Calculated properties

At the DLPNO-CCSD(T)/CBS//B3LYP-D4 plus ωB97M-V/SMD solvation level, B-O bond breaking by H2O in the water-solvated B(OH)₂-OB(OH)₂ cluster model of B₂O₃ (associative pathway in pure water, 3 extra explicit H2O) (remark: this method missed its lab check; in ωB97M-V/SMD it lies below a neighboring minimum, so is no barrier from that side) shows a free energy of the hydrogen-transfer transition state TS2 with respect to the isolated reactants at 25 °C of 46.2 kJ mol⁻¹ and a Gibbs free energy of TS3 (H transfer) relative to the separated reactants at 25 °C of 53.8 kJ mol⁻¹. At the PBE0-D3(BJ)/SMD//B3LYP-D4 level, the aqueous cleavage of the Si-O bond of Si(OSi(OH)3)2F-OSi(OH)3 (a cluster model of SiO2) by HF with H3O⁺ (reactants plus 3 explicit H2O, preformed etchant complex conc. 1 M, associative mechanism) (remark: this method missed its lab check; in ωB97M-V/SMD it lies below a neighboring minimum, so is no barrier from that side) shows a free energy of the second transition state (Si–O bond breaking and hydrogen transfer) with respect to the isolated reactants at 25 °C of 52.8 kJ mol⁻¹. At the LC-ωPBE-D3(BJ)/SMD//B3LYP-D4 level, H₃PO₄-assisted hydrolysis of the Si–N bond in the silicon nitride cluster model SiH(OH)₂-NHSiH₃ in aqueous solution (3 extra explicit H2O, [etchant] = 1 M, associative pathway) (remark: this method missed its lab check; in ωB97M-V/SMD it lies below a neighboring minimum, so is no barrier from that side) shows a free energy of the hydrogen-transfer transition state TS2 with respect to the isolated reactants at 25 °C of 12.4 kJ mol⁻¹. At the ωB97M-V/SMD//B3LYP-D4 level, the aqueous cleavage of the Si-N bond of Si(NH2)3-NHSiH3 (a cluster model of silicon nitride) by HF2⁻ with NH4⁺ (3 further explicit waters, etchant at 1 mol/L, its parts already together, associative path) (remark: this method missed its lab check; in ωB97M-V/SMD it lies below a neighboring minimum, so is no barrier from that side) shows a free energy of the hydrogen-transfer transition state TS2 with respect to the isolated reactants at 25 °C of -11.1 kJ mol⁻¹ and a Gibbs free energy of the fourth transition state (Si-N bond cleavage) relative to the separated reactants at 25 °C of 3.0 kJ mol⁻¹. At the r2SCAN-D4/SMD//B3LYP-D4 level, the aqueous cleavage of the Si-C bond of Si(CH2SiH3)(OH)2-CH2SiH3 (a cluster model of SiC or SiCO) by acid hydrolysis with H3O⁺ (3 further explicit waters, etchant at 1 mol/L, direct path with no adduct) (remark: this method missed its lab check; no saddle was found, so a constrained structure stands in for it; probably too high, as the hydronium must stay beside the bond) shows a Gibbs energy of the second transition state relative to the separated reactants (Si-O forms and Si-C breaks, 25 °C) of 148.1 kJ/mol. According to ωB97M-V/C-PCM//B3LYP-D4, the aqueous cleavage of the Si-N bond of Si(NH2)3-NHSi(CH3)3 (a cluster model of SiCN) by HF (3 further explicit waters, etchant at 1 mol/L, associative path) (remark: this method missed its lab check; in ωB97M-V/SMD it lies below a neighboring minimum, so is no barrier from that side) has a free energy of the hydrogen-transfer transition state TS2 with respect to the isolated reactants at 25 °C of 5.3 kJ mol⁻¹. At the PBE0-D3(BJ)/SMD//B3LYP-D4 level, Si–C bond scission in Si(OH)₃-CH₃, a molecular model of low-k organosilicate glass, via acidic hydrolysis with H₃O⁺ in water (reactants plus 3 explicit H2O, etchant conc. 1 M, dissociative mechanism) (remark: this method missed its lab check; no saddle was found, so a constrained structure stands in for it; probably too high, as the hydronium must stay beside the bond) shows a ΔG of TS2 vs. separated reactants (Si–O formation, 25 °C) of 144.4 kJ mol⁻¹. At the ωB97M-V/SMD//B3LYP-D4 level, aqueous Si–N bond cleavage by HF₂⁻ at a SiH-NH corner site of the Si₄(NH)₆ cage model of silicon nitride (other corners H-terminated) (3 extra explicit H2O, [etchant] = 1 M, associative pathway) (remark: this method missed its lab check; in ωB97M-V/SMD it lies below a neighboring minimum, so is no barrier from that side) shows a Gibbs energy at 25 °C of the second transition state, where the silicon–nitrogen bond breaks, referenced to infinitely separated reactants of -37.4 kJ mol⁻¹. According to ωB97M-V/SMD//B3LYP-D4, Ge-H bond cleavage in Ge(SiH₃)(OH)₂-H (a cluster model of SiGe) by F⁻ in aqueous solution (3 extra explicit H2O, [etchant] = 1 M, associative pathway) (remark: this method missed its lab check; no saddle was found, so a constrained structure stands in for it; in ωB97M-V/SMD it lies below a neighboring minimum, so is no barrier from that side) has a Gibbs energy at 25 °C of the second transition state, where the germanium–hydrogen bond breaks, referenced to infinitely separated reactants of 127.4 kJ mol⁻¹. At the ωB97M-V/C-PCM//B3LYP-D4 level, Ge–O bond cleavage in GeH₂(GeH₃)–OH (germanium cluster model) by HCl in aqueous solution (reactants plus 3 explicit H2O, preformed etchant complex conc. 1 M, associative mechanism) (remark: this method missed its lab check; no saddle was found, so a constrained structure stands in for it; in ωB97M-V/SMD it lies below a neighboring minimum, so is no barrier from that side) shows a Gibbs energy at 25 °C of the second transition state, where the germanium–oxygen bond breaks, referenced to infinitely separated reactants of -4.8 kJ mol⁻¹. At the DLPNO-CCSD(T)/CBS//B3LYP-D4 plus ωB97M-V/SMD solvation level, the aqueous Si(OSiH₃)F₂-OSiH₃ + HF reaction (Si–O cleavage, SiO₂ cluster model) (2 extra explicit H2O, [etchant] = 1 M, associative pathway) (remark: this method missed its lab check; in ωB97M-V/SMD it lies below a neighboring minimum, so is no barrier from that side) shows a free energy of the hydrogen-transfer transition state TS2 with respect to the isolated reactants at 25 °C of 43.9 kJ mol⁻¹ and a ΔG(TS3, Si–O cleavage) vs. separated reactants at 25 °C of 46.3 kJ mol⁻¹. At the r2SCAN-D4/SMD//B3LYP-D4 level, Si-O bond breaking by H2O in the water-solvated Si(OSiH₃)₂(OCH₃)-OSiH₃ cluster model of SiO₂ (associative pathway in pure water, 3 extra explicit H2O) (remark: this method missed its lab check; in ωB97M-V/SMD it lies below a neighboring minimum, so is no barrier from that side) shows a free energy of the hydrogen-transfer transition state TS2 with respect to the isolated reactants at 25 °C of 70.1 kJ mol⁻¹, a Gibbs free energy of TS3 (H transfer) relative to the separated reactants at 25 °C of 66.6 kJ mol⁻¹ and a Gibbs free energy of the fourth transition state (Si-O bond cleavage) relative to the separated reactants at 25 °C of 70.2 kJ mol⁻¹. According to DLPNO-CCSD(T)/CBS//B3LYP-D4 plus ωB97M-V/SMD solvation, the splitting of the silicon model compound SiH₂(SiH₃)-SiH₃ at the Si-Si bond by the HF₂⁻ anion in water (3 extra explicit H2O, [etchant] = 1 M, associative pathway) (remark: this method missed its lab check; no saddle was found, so a constrained structure stands in for it) has a ΔG_TS2 (Si-Si breaking, T = 25 °C, relative to the free reactants) of 116.0 kJ mol⁻¹. At the LC-ωPBE-D3(BJ)/SMD//B3LYP-D4 level, attack by OH⁻(aq) on the SiON model cluster SiF₃-OSi(NH₂)₃ with rupture of the Si–O bond (3 extra explicit H2O, [etchant] = 1 M, associative pathway) (remark: this method missed its lab check; in ωB97M-V/SMD it lies below a neighboring minimum, so is no barrier from that side) shows a relative Gibbs energy of TS2 (2 H transfers, 25 °C, separated reactants = 0) of 12.8 kJ mol⁻¹, a Gibbs free energy of TS3 (Si-O bond formation) relative to the separated reactants at 25 °C of -29.8 kJ mol⁻¹ and a ΔG(isolated reactants → H-transfer TS4) at 25 °C of -42.9 kJ mol⁻¹. At the ωB97M-V/SMD//B3LYP-D4 level, H₃PO₄-assisted hydrolysis of the Si–N bond in the silicon nitride cluster model Si(NH₂)(OH)₂-N(SiH₃)₂ in aqueous solution (3 extra explicit H2O, [etchant] = 1 M, associative pathway) (remark: this method missed its lab check; in ωB97M-V/SMD it lies below a neighboring minimum, so is no barrier from that side) shows a free energy of the hydrogen-transfer transition state TS2 with respect to the isolated reactants at 25 °C of 5.3 kJ mol⁻¹. According to LC-ωPBE-D3(BJ)/SMD//B3LYP-D4, the aqueous cleavage of the Al-As bond of AlCl2(H2O)-AsH2 (a cluster model of AlAs) by acid hydrolysis with H3O⁺ (3 further explicit waters, etchant at 1 mol/L, hydrolysis) (remark: this method missed its lab check; in ωB97M-V/SMD it lies below a neighboring minimum, so is no barrier from that side; includes the metal's uptake of water; the metal may hold too few waters) has a Gibbs energy at 25 °C of the second transition state, where the aluminum–arsenic bond breaks, referenced to infinitely separated reactants of -60.4 kJ mol⁻¹. According to PBE0-D3(BJ)/SMD//B3LYP-D4, the Si etch reaction in which OH⁻(aq) accompanied by N(CH₃)₄⁺(aq) cleaves the Si-Si bond of the model cluster Si(SiH₃)(OH)₂-SiH₃ (reactants plus 3 explicit H2O, preformed etchant complex conc. 1 M, associative mechanism) (remark: this method missed its lab check; in ωB97M-V/SMD it lies below a neighboring minimum, so is no barrier from that side) has a ΔG_TS2 (Si-Si breaking, T = 25 °C, relative to the free reactants) of 3.2 kJ mol⁻¹. According to r2SCAN-D4/SMD//B3LYP-D4, the aqueous cleavage of the Si-N bond of SiF3-NHSiH3 (a cluster model of silicon nitride) by water (helped by NH3) (3 further explicit waters, etchant at 1 mol/L, associative path) (remark: this method missed its lab check; in ωB97M-V/SMD it lies below a neighboring minimum, so is no barrier from that side) has a relative Gibbs energy of TS2 (2 H transfers, 25 °C, separated reactants = 0) of -11.9 kJ mol⁻¹, a ΔG(isolated reactants → H-transfer TS4) at 25 °C of -28.5 kJ mol⁻¹ and a Gibbs energy at 25 °C of the fifth transition state, in which the silicon–nitrogen bond breaks, measured from the separate reactants of -19.9 kJ mol⁻¹. According to r2SCAN-D4/SMD//B3LYP-D4, the breaking of the Ge-H bond by aqueous OH⁻ in germanium modeled as the cluster GeH(GeH₃)₂-H (2 extra explicit H2O, [etchant] = 1 M, associative pathway) (remark: this method missed its lab check; no saddle was found, so a constrained structure stands in for it) has a Gibbs energy at 25 °C of the second transition state, where the germanium–hydrogen bond breaks, referenced to infinitely separated reactants of 111.3 kJ mol⁻¹. According to ωB97M-V/SMD//B3LYP-D4, the aqueous cleavage of the Si-O bond of Si(OH)3-OH by HF with H3PO4 (3 further explicit waters, etchant at 1 mol/L, its parts already together, associative path) (remark: this method missed its lab check; in ωB97M-V/SMD it lies below a neighboring minimum, so is no barrier from that side) has a free energy of the hydrogen-transfer transition state TS2 with respect to the isolated reactants at 25 °C of 28.4 kJ mol⁻¹. According to PBE0-D3(BJ)/SMD//B3LYP-D4, the Si–N bond-breaking reaction between OH⁻ and a cluster mimicking silicon nitride (Si(NHSiH₃)₂F-NHSiH₃) under aqueous conditions (3 extra explicit H2O, [etchant] = 1 M, associative pathway) (remark: this method missed its lab check; in ωB97M-V/SMD it lies below a neighboring minimum, so is no barrier from that side) has a free energy of the hydrogen-transfer transition state TS2 with respect to the isolated reactants at 25 °C of 21.3 kJ mol⁻¹. At the LC-ωPBE-D3(BJ)/SMD//B3LYP-D4 level, the aqueous cleavage of the Ti-N bond of Ti(OOH)(OH)2-NHTi(OH)3 (a cluster model of titanium nitride in peroxide) by HF with H3O⁺ (explicit solvation by 3 extra waters, 1 molar etchant in preassociated form, bond from metal to entering group formed first) (remark: this method missed its lab check; no saddle was found, so a constrained structure stands in for it; includes the metal's uptake of water; the metal may hold too few waters; forms with a further bridge, which can be much lower, were left out) shows a Gibbs energy at 25 °C of the second transition state, where the titanium–nitrogen bond breaks, referenced to infinitely separated reactants of -23.3 kJ mol⁻¹. At the r2SCAN-D4/SMD//B3LYP-D4 level, the hydrolysis of the Si-Si bond in SiH₂(OH)-Si(SiH₃)₃ (a cluster model of silicon) in aqueous solution (extra explicit H2O: 3, medium: pure water, mechanism: direct with no adduct) (remark: this method missed its lab check; in ωB97M-V/SMD it lies below a neighboring minimum, so is no barrier from that side) shows a free energy of the hydrogen-transfer transition state TS2 with respect to the isolated reactants at 25 °C of 34.4 kJ mol⁻¹. According to ωB97M-V/SMD//B3LYP-D4, the aqueous-phase hydrolysis of the Ga-As linkage by H₃O⁺ in the Ga(OH)₂(H₂O)-AsH₂ cluster representing GaAs (microsolvated by 6 additional H2O, c(etchant) = 1 mol/L, bond hydrolysis) (remark: this method missed its lab check; in ωB97M-V/SMD it lies below a neighboring minimum, so is no barrier from that side; includes the metal's uptake of water; the metal may hold too few waters) has a Gibbs energy at 25 °C of the second transition state, where the gallium–arsenic bond breaks, referenced to infinitely separated reactants of -4.9 kJ mol⁻¹. At the ωB97M-V/C-PCM//B3LYP-D4 level, the aqueous ScF₂(H₂O)-OSc(OH)₂(H₂O) + HF reaction (Sc–O cleavage, Sc₂O₃ cluster model) (explicit solvation by 3 further H2O, 1 mol dm⁻³ etchant, mechanism in which the metal first coordinates the new ligand) (remark: this method missed its lab check; in ωB97M-V/SMD it lies below a neighboring minimum, so is no barrier from that side; includes the metal's uptake of water; the metal may hold too few waters; forms with a further bridge, which can be much lower, were left out) shows a Gibbs energy at 25 °C of the second transition state, where the scandium–oxygen bond breaks, referenced to infinitely separated reactants of -92.7 kJ mol⁻¹. According to r2SCAN-D4/SMD//B3LYP-D4, Nb–N bond scission in NbO(OH)₂-NHNbO(OH)₂ (oxidized Nb nitride surface cluster) by aqueous H₂O₂ with retention of the O–O bond (explicit solvation by 3 further H2O, 1 mol dm⁻³ etchant, mechanism in which the metal first coordinates the new ligand) (remark: this method missed its lab check; in ωB97M-V/SMD it lies below a neighboring minimum, so is no barrier from that side; includes the metal's uptake of water; the metal may hold too few waters; forms with a further bridge, which can be much lower, were left out) has a free energy of the hydrogen-transfer transition state TS2 with respect to the isolated reactants at 25 °C of -56.2 kJ mol⁻¹. According to PBE0-D3(BJ)/SMD//B3LYP-D4, the aqueous cleavage of the Si-N bond of Si(NH2)F2-NH2 (a cluster model of silicon nitride) by H3PO4 (3 further explicit waters, etchant at 1 mol/L, associative path) (remark: this method missed its lab check; in ωB97M-V/SMD it lies below a neighboring minimum, so is no barrier from that side) has a free energy of the hydrogen-transfer transition state TS2 with respect to the isolated reactants at 25 °C of 18.4 kJ mol⁻¹ and a Gibbs free energy of the fifth transition state (2 H transfers) relative to the separated reactants at 25 °C of -82.7 kJ mol⁻¹. According to PBE0-D3(BJ)/SMD//B3LYP-D4, the aqueous cleavage of the Ga-P bond of Ga(OH)2(H2O)-PH2 (a cluster model of GaP) by water (no further explicit waters, etchant at 1 mol/L, hydrolysis) (remark: this method missed its lab check; in ωB97M-V/SMD it lies below a neighboring minimum, so is no barrier from that side; includes the metal's uptake of water; the metal may hold too few waters) has a Gibbs energy at 25 °C of the second transition state, where the gallium–phosphorus bond breaks, referenced to infinitely separated reactants of 20.4 kJ mol⁻¹. At the LC-ωPBE-D3(BJ)/SMD//B3LYP-D4 level, the aqueous cleavage of the Si-O bond of Si(CH3)(OH)2-OSiH3 (a cluster model of a low-k organosilicate) by HF with H3PO4 (3 further explicit waters, etchant at 1 mol/L, its parts already together, associative path) (remark: this method missed its lab check; in ωB97M-V/SMD it lies below a neighboring minimum, so is no barrier from that side) shows a free energy of the hydrogen-transfer transition state TS2 with respect to the isolated reactants at 25 °C of 54.5 kJ mol⁻¹ and a ΔG(TS3, Si–O cleavage) vs. separated reactants at 25 °C of 59.5 kJ mol⁻¹. At the ωB97M-V/C-PCM//B3LYP-D4 level, the wet-etch step in which aqueous OH⁻ breaks the Si-N bond of the SiCN cluster model Si(NH₂)₃-NHCH₃ (3 extra explicit H2O, [etchant] = 1 M, associative pathway) (remark: this method missed its lab check; in ωB97M-V/SMD it lies below a neighboring minimum, so is no barrier from that side) shows a free energy of the hydrogen-transfer transition state TS2 with respect to the isolated reactants at 25 °C of 50.7 kJ mol⁻¹ and a ΔG(TS3, Si–N cleavage) vs. separated reactants at 25 °C of 26.4 kJ mol⁻¹. At the ωB97M-V/C-PCM//B3LYP-D4 level, the aqueous cleavage of the Si-As bond of Si(OH)3-AsH2 (a cluster model of arsenic-doped silicon) by HF2⁻ (3 extra explicit H2O, [etchant] = 1 M, associative pathway) (remark: this method missed its lab check; in ωB97M-V/SMD it lies below a neighboring minimum, so is no barrier from that side) shows a Gibbs energy at 25 °C of the second transition state, where the silicon–arsenic bond breaks, referenced to infinitely separated reactants of 25.3 kJ mol⁻¹ and a Gibbs free energy of TS3 (H transfer) relative to the separated reactants at 25 °C of 3.5 kJ mol⁻¹. According to PBE0-D3(BJ)/SMD//B3LYP-D4, the H₃PO₄ pathway for Si–O cleavage of the SiO_xN_y model cluster Si(NH₂)₃-OSiH₃ in water (3 extra explicit H2O, [etchant] = 1 M, associative pathway) (remark: this method missed its lab check; in ωB97M-V/SMD it lies below a neighboring minimum, so is no barrier from that side) has a relative Gibbs energy of TS2 (2 H transfers, 25 °C, separated reactants = 0) of 1.0 kJ mol⁻¹.